DFT results

EuNpO₃ in Pnma, no. 62 by DFT-r2SCAN → energy of formation -3.4 eV/atom
Na₄SrAs₂ in R3̄m, no. 166 by r²SCAN+rVV10 → energy of formation -0.7 eV/atom
Ni₂Pd₂Cu in Cmmm, no. 65 by DFT-r2SCAN → energy of formation 0.1 eV/atom
K₂PrNpO₆ in Fm3̄m, no. 225 by DFT-r2SCAN → energy of formation -2.8 eV/atom
Sr₂Ag₃InGe₄ in P4̄m2, no. 115 by DFT-r2SCAN → energy of formation -0.3 eV/atom
La2PdGa in Amm2 by DFT-r2SCAN → energy of formation -0.7 eV/atom
CaMgRh₄ in F4̄3m, no. 216 by DFT-r2SCAN → energy of formation -0.3 eV/atom
La₂InSn₂ in P4/mbm, no. 127 by DFT-r2SCAN → energy of formation -0.8 eV/atom
CoRuZnGe in F4̄3m, no. 216 by DFT-r2SCAN → energy of formation -0.1 eV/atom
ScPSe₃S in P1̄, no. 2 by r²SCAN+rVV10 → energy of formation -0.9 eV/atom
CaLa₄Y₁₅ in P4/mmm, no. 123 by DFT-r2SCAN → energy of formation 0.1 eV/atom
CaPd₄CuSn₂ in R3̄m, no. 166 by DFT-r2SCAN → energy of formation -0.5 eV/atom